Computed values

Compound & Theory & Remark & Shortest distance to an Ag atom at the transition state of the lowest-barrier hop [Å] & Adatom height at the transition state of the easiest hop, relative to the clean surface's outermost atom [Å] & Bader charge at the transition state for the most favourable hop [e] & Unsigned Hirshfeld spin moment of the adatom in the transition state for the easiest hop [μB] \\
\hline
Ag adatom on Ag(100) & r²SCAN+rVV10 & - & 2.64 & 2.10 & 0.00 & 0.00 \\
single Co adatom on one layer of pseudomorphic Ag on Pt(111) & GGA-PBEsol & the added element's arrangement is assumed & 2.46 & 1.89 & 0.27 & 2.18 \\